DFT results

According to r2SCAN meta-GGA, a neutral N-site vacancy (V_N) (4-fold site) in orthorhombic LaTaN2O in Pmc2_1, orthorhombic (40-atom cell, from the pure elements) has a formation energy of 3.2 eV.